Computed values

| formula | symmetry | system | functional | remark | result |
|---|---|---|---|---|---|
| Sn4Cd4Se5STe2 | I4mm | - | r2SCAN | - | V/N 26 A^3/atom |
| Ga3PdRh2Sc3 | P31m | neutral Ga antisite on the Rh site, supercell of 27 atoms | r2SCAN | - | mean radial shift ⟨Δr⟩ of the defect's first neighbours (negative if inward) 0.062 Å; largest host-atom relaxation distance 0.129 Å |
| Ga5NAs4 | Imm2 | neutral As vacancy defect (site 2 of 2), supercell of 30 atoms | HSE12s | - | near-Fermi-level density of states (DOS, window half-width ≈ 0.4 eV) 0.101 states/eV per atom |
| Al3ErC3 | P63/mmc | neutral Al vacancy defect (3-fold site), supercell of 42 atoms | PBEsol | - | near-Fermi-level density of states (DOS, window half-width ≈ 0.4 eV) 0.704 states/eV per atom; spin polarisation near the Fermi level -67.37 %; total spin magnetic moment of the cell 16.19 μB; largest on-site spin moment 2.762 μB |
| SrRhNiGa2 | I-4m2 | - | r2SCAN | - | near-Fermi-level density of states (DOS, window half-width ≈ 0.2 eV) 0.366 states/eV per atom |
| Hf3GeO8 | I-42m | In substituting for Hf (8-fold site), substitution level 1/12 | r²SCAN+D3(BJ) | - | total spin magnetic moment of the cell 0.916 μB; largest on-site spin moment 0.073 μB |
| Li2IrBr6 | P-31m | - | MACE-MPA-0 (machine-learned potential) | doubtful: it includes the strain energy of another functional's geometry | heat of formation -1.0 eV/atom |
| In9Al3P2Sb10 | Cm | - | MACE-MPA-0+D3(BJ) (machine-learned potential) | - | V/N 31 A^3/atom |
| Pt2FeV(0 0 1) surface | Pmmn | 9.4 Å thick layer | r2SCAN | doubtful | surface energy σ 1.9 J/m^2 |
| Cd2Rb2OSe2(0 1 0) surface | C2/m | 8.5 Å thick layer | HISS | - | theoretical band-gap energy 2.8 eV |
| PdHf2P2(11-20) surface | P63/mmc | 7.8 Å thick layer | MACE-MPA-0 (machine-learned potential) | - | surface energy σ 1.3 J/m^2 |
| Ga4NP3 | Cm | neutral Ga vacancy (site 8 of 8), 32-atom cell | HSE06 | - | theoretical largest eigenvalue gap in the neighborhood of the Fermi level 1.046 eV; theoretical electronic gap between occupied and empty levels 0.000 eV |
| HfNbPtS6 | P3m1 | - | r²SCAN+D3(BJ) | - | lattice parameter a 3.517 Å; unit-cell parameter c 16.98 Å |
| MoWTa2C4 | P3m1 | Nb substituting for Ta (site 1 of 2), substitution level 1/8 | r2SCAN | - | ΔE_sub 0.1 eV |
| Rb2NaMnO4 | P21/m | N substituting for O (site 1 of 3), 1 in 16 | BEEF-vdW | - | theoretical electronic gap between occupied and empty levels 0.323 eV |
| Bi3Ag2Au3 | P63/mcm | neutral Au antisite on the Ag site, supercell of 32 atoms | r²SCAN-L | - | near-Fermi-level density of states (DOS, window half-width ≈ 0.4 eV) 0.387 states/eV per atom |
| PtRu2Ti3(1 1 0) surface | P4/mmm | 8.8 Å thick layer | vdW-DF2 | - | near-Fermi-level density of states (DOS, window half-width ≈ 0.2 eV) 0.744 states/eV per atom |
| HfS3 (hafnium trisulfide) | P21/m | Ce substituting for Hf, substitution level 1/12 | rVV10 | - | ΔE_sub -0.5 eV |
| AlMoN2(11-20) surface | P3m1 | 6.0 Å thick layer | PBEsol | - | ionisation energy 3.9 eV |
| CuAl5 | P-6m2 | neutral Al vacancy (site 3 of 3), 24-atom cell, Cu-rich | LDA | doubtful: it includes the strain energy of another functional's geometry | defect formation energy 0.8 eV |
| NiRb3O2 | - | thin (100)-oriented layer, ≈9-Å-thick layer | HSE06 | - | ionisation energy 2.1 eV |
| Pd5S2 | P-1 | Mn substituting for Pd (10-fold site), substitution level 1/20 | r2SCAN | doubtful: the average over energy may be far from the value at the Fermi level itself, and can even change the other way | near-Fermi-level density of states (DOS, window half-width ≈ 0.4 eV) 0.526 states/eV per atom |
| BaAl2S4 | I422 | (100) surface, 7.7 Å film | MACE-MPA-0 (machine-learned potential) | - | surface energy σ 0.2 J/m^2 |
| AlCo3Sc2 | R-3m | - | r2SCAN | - | lattice parameter a 5.042 Å; unit-cell parameter c 11.41 Å |
| HfZrSe2Te2 | Pm | neutral Te vacancy (site 1 of 4), 24-atom cell | HSE06+D3(BJ) | - | near-Fermi-level density of states (DOS, window half-width ≈ 0.4 eV) 0.163 states/eV per atom |
| Mn2Rh3Sb | P-3m1 | - | MACE-MPA-0 (machine-learned potential) | - | min. optical phonon freq. at Γ (imag. as negative) 96.14 cm^-1 |
| SnCdTe2 | P4/mmm | - | PBEsol | - | V/N 29 A^3/atom |
| Nb6MoRu | I4/mmm | (100) surface, 11.3 Å film | vdW-DF3-opt1 | doubtful: it includes the strain energy of another functional's geometry | surface energy σ 2.7 J/m^2 |
| CuUSb2 | P4/nmm | - | MACE-MPA-0 (machine-learned potential) | - | V/N 23 A^3/atom |
| Mg6Te5Se | C2/m | - | LAK | - | V/N 26 A^3/atom |
| SnPbSTe(0 1 0) surface | Cm | 8.6 Å thick layer | HISS | - | EA 3.6 eV |
| CrAuTe2(11-20) surface | R-3m | 3.9 Å thick layer | PBEsol | - | vacuum work function 5.0 eV |